First-principles data

r²SCAN run on CsHgBiBr3Cl3 [P1] (remark: doubtful) finished: hole effective mass (harmonic mean over directions) = 7.840 m_e
LDA run on Ba2CN2Br2 [C2/m] (remark: doubtful) finished: hole effective mass (harmonic mean over directions) = 2.052 m_e
r²SCAN run on Sc2GaCu3O6 [C2/m] (remark: doubtful) finished: hole effective mass (harmonic mean over directions) = 2.693 m_e
AK13 run on NaAsS₂ [Pm, no. 6] finished: hole effective mass (harmonic mean over directions) = 0.437 m_e
r²SCAN run on CaAlGeH [P3m1, no. 156] finished: hole effective mass (harmonic mean over directions) = 0.391 m_e
LDA+U run on Sr₃Zn₃Bi₂AsH₃ [R3, no. 146] finished: hole effective mass (harmonic mean over directions) = 0.574 m_e, E_mix (ref. SrZnBiH and SrZnAsH, both P3m1) = 8.344 meV atom⁻¹
LDA run on Rb₂LiIrI₄Br₂ [C2/m, no. 12] finished: hole effective mass (harmonic mean over directions) = 1.839 m_e
GGA-PBEsol run on yttrium indium gallium nitride (Y₂In₃Ga₃N₈) [P3m1, no. 156] finished: hole effective mass (harmonic mean over directions) = 0.385 m_e, Hill-averaged shear modulus GH = 41.36 GPa, Hill-averaged Young's modulus = 112.9 GPa, elastic modulus C11 = 213.4 GPa, elastic modulus C12 = 95.64 GPa
r²SCAN run on Zn5Al2S8 [I-4m2] finished: hole effective mass (harmonic mean over directions) = 0.675 m_e
v2-sregTM run on PbMgZn₂Se₂Te₂ [Cm, no. 8] finished: hole effective mass (harmonic mean over directions) = 0.678 m_e
r2SCAN+D3(BJ) run on Ge₂As₂O [Cmc2₁, no. 36] finished: hole effective mass (harmonic mean over directions) = 0.480 m_e
GGA-PBEsol run on silver copper vanadium telluride (Ag₂CuVTe₄) [P4̄2m, no. 111] finished: hole effective mass (harmonic mean over directions) = 0.492 m_e, Hill-averaged shear modulus GH = 11.68 GPa, Hill-averaged Young's modulus = 30.36 GPa, elastic modulus C11 = 44.26 GPa, elastic modulus C12 = 14.14 GPa
LAK run on chalcopyrite BeGeN₂ finished: hole effective mass (harmonic mean over directions) = 0.546 m_e
rVV10 run on Pb₂As₂STe₄ [R3m, no. 160] (remark: doubtful: the gap is so narrow that the bands may be inverted) finished: hole effective mass (harmonic mean over directions) = 0.216 m_e
r²SCAN run on NbOsSb [F-43m] finished: hole effective mass (harmonic mean over directions) = 0.521 m_e
rev-vdW-DF2 run on YSeF [P4/nmm] finished: hole effective mass (harmonic mean over directions) = 0.429 m_e
GGA-PBEsol run on Pb₅STe₄ [R3̄m, no. 166] finished: hole effective mass (harmonic mean over directions) = 0.109 m_e, Hill-averaged shear modulus GH = 27.60 GPa, Hill-averaged Young's modulus = 69.32 GPa, elastic modulus C11 = 82.75 GPa, elastic modulus C12 = 23.24 GPa
r2SCAN+D4 run on sodium lithium lutetium sulfide (NaLi₂Lu₃S₆) [C2/m, no. 12] finished: hole effective mass (harmonic mean over directions) = 0.632 m_e, highest phonon frequency at q = 0 for the cell used in the calculation = 300.3 cm⁻¹
LDA run on zirconium platinum nickel germanide (Zr₂PtNiGe₂) [P4̄m2, no. 115] finished: hole effective mass (harmonic mean over directions) = 0.479 m_e
r²SCAN run on Ba₃NF₃ [Pm3̄m, no. 221] finished: hole effective mass (harmonic mean over directions) = 0.481 m_e
HLE16 run on lithium copper vanadium sulfide (LiCu₂VS₄) [P4̄2m, no. 111] (remark: doubtful) finished: hole effective mass (harmonic mean over directions) = 1.131 m_e
AM05 run on KRb3Ge2As4 [Cm] finished: hole effective mass (harmonic mean over directions) = 0.978 m_e
GAM run on lithium scandium telluride (LiScTe₂) [P3̄m1, no. 164] finished: hole effective mass (harmonic mean over directions) = 0.295 m_e, Hill-averaged shear modulus GH = 20.18 GPa, Hill-averaged Young's modulus = 49.19 GPa, elastic modulus C11 = 64.24 GPa, elastic modulus C12 = 18.41 GPa
GGA-PBEsol run on Na₂Ag₂Br₃I [C2, no. 5] finished: hole effective mass (harmonic mean over directions) = 1.383 m_e, Hill-averaged shear modulus GH = 2.64 GPa, Hill-averaged Young's modulus = 7.55 GPa, highest phonon frequency at q = 0 for the cell used in the calculation = 174.8 cm⁻¹, E_mix (ref. Ag₄Br₃I and Na₄Br₃I, both I4̄2m) = -2.535 meV atom⁻¹, Hill-averaged Poisson ratio = 0.429
GAM run on rubidium cadmium zinc fluoride (Rb₂CdZnF₆) [Fm3̄m, no. 225] (remark: doubtful) finished: hole effective mass (harmonic mean over directions) = 1.204 m_e
r²SCAN run on Ta₂AsPO₁₀ [P4̄m2, no. 115] (remark: doubtful) finished: hole effective mass (harmonic mean over directions) = 1.918 m_e
WC run on MgHgS2 [C2/m] (remark: doubtful) finished: hole effective mass (harmonic mean over directions) = 0.661 m_e
r²SCAN run on cesium copper sulfide (CsCuS) [Cmcm, no. 63] (remark: doubtful) finished: hole effective mass (harmonic mean over directions) = 0.600 m_e
LDA run on lutetium thallium tungsten oxide (Lu₅TlWO₁₂) [P1, no. 1] (remark: doubtful) finished: hole effective mass (harmonic mean over directions) = 1.527 m_e
r²SCAN run on Rb₂H₂Te [C2/c, no. 15] (remark: doubtful) finished: hole effective mass (harmonic mean over directions) = 3.196 m_e
r2SCAN+rVV10 run on lead mercury zinc telluride (Pb₂Hg₂Zn₃Te₇) [R3m, no. 160] finished: hole effective mass (harmonic mean over directions) = 0.470 m_e
r²SCAN run on cadmium mercury zinc sulfide (CdHgZn₂S₄) [Amm2, no. 38] finished: hole effective mass (harmonic mean over directions) = 0.320 m_e